Crystal	Space group	Case	Functional	Result
AlBP2	P3m1	-	DFT (PBE)	theoretical bandgap 0.48 eV
ordered Mg$_{0.875}$Cd$_{0.125}$O	P2/m, monoclinic	on the lattice of Mg7ZnO8	DFT-LDA	theoretical bandgap 2.99 eV
Sn5Si3	P3m1	-	r2SCAN meta-GGA	DOS within ~0.4 eV of E$_{F}$ 0.114 states/eV per atom
NbZrC$_{2}$	R$\bar{3}$m, rhombohedral	on the lattice of HfZrC2	DFT (PBE)	basal-plane ρλ 12.02 10⁻¹⁶ Ω m²; out-of-plane (c-axis) ρλ product 10.30 10⁻¹⁶ Ω m²